| formula | space group | theory | mean separation ⟨d⟩ between molybdenum and its 4 closest neighbors [Å] |
|---|---|---|---|
| Mo4ReS9Te | Cm, No. 8 | r2SCAN+D3(BJ) | 2.402 |